DFT results

When LaPbO$_{2}$Br in I4mm, No. 107 (biaxially strained by +2% in the (001) plane, cell otherwise fixed) is calculated with r2SCAN, the mean nearest-neighbor separation is 2.590 Å, the minimum first-shell coordination distance d$_{min}$ of Pb is 2.399 Å and the maximum distance from Pb to its first-shell neighbors is 2.399 Å.